Simulation summary

r2SCAN gives a Ga atom (bonded to 4 O; 2.86 Å from the defect) at an O vacancy holding two H (charge +2; as one H on metal and a hydroxyl; the missing O was bonded to 3 In; nearest metals In at 2.0 Å, In at 2.1 Å, In at 2.3 Å, Zn at 3.1 Å and In at 3.2 Å) in glassy InGaZnO₄ (remark: not checked against measurements; a learned potential made the glass; without the cell's charged background, about 0.2 eV higher per unit of positive charge; with the core hole its sign may differ) a Ga 1s XPS binding energy shift (initial-state approximation) referenced to the mean of all Ga sites in the defect-free film of 0.11 eV and a Ga 1s binding energy shift in the initial-state approximation, relative to the same atom without the defect of 0.07 eV.